## FrLiLa2O4 in Cmcm
HSE06 results
calculated bandgap: 4.48 eV

## ZrPt2Zn2 in P21/m
r2SCAN results
average interband dielectric loss factor ε″ over the 800–2500 nm band: 30

## Ca6Au2S in P21/c
r2SCAN results
ρλ figure of merit along the worst transport axis: 33.4 ×10⁻¹⁶ Ω m²

## Cs2KPuO5 in Immm
r2SCAN shifted to the HSE06 gap results
n(0): 1.94
high-frequency dielectric constant ε∞: 3.77
n at 589 nm: 2.02
optical birefringence (λ → ∞): 0.036
birefringence value (Δn) at λ = 589 nm: 0.058
Abbe's number: 13

## Ta3Mo(PO4)6 in R3
HSE06 results
calculated bandgap: 2.51 eV

## La3NiGeS7 in P1
r2SCAN results
E_form: -1.76 eV per atom

## Fe4Sb3 in C2/m
r2SCAN results
average Bader charge of Fe: 0.20 e
average Bader charge of Sb: -0.27 e

## MgZn2-type YbRu2
r2SCAN results
D(EF): 1.71 per eV per atom

## RbPu2O7 in Imma
r2SCAN results
valence-band effective DOS at 300 K: 1.5e+20 cm⁻³
E(VB) − E(VB−1) in the spin channel of the valence-band maximum: 0.25 eV
ΔE to VB top of opposite spin: 0.34 eV

## AgBiP2S6 in P-1
r2SCAN+rVV10 shifted to the HSE06 gap results
refractive index at 589 nm for light polarized at 43° to b: 2.91
index of refraction at 20° to the a-axis for a wavelength of 589 nm: 3.09
index of refraction at 589 nm for light polarized 49° from the c-axis: 3.11

## K3La3TiS8 in R-3m
r2SCAN+rVV10 results
shortest Ti–S bond length: 2.51 Å
shortest La–S bond length: 2.85 Å
shortest K–S bond length: 3.16 Å

## Rh2IrPt in P4/mmm
r2SCAN results
D(EF): 1.02 per eV per atom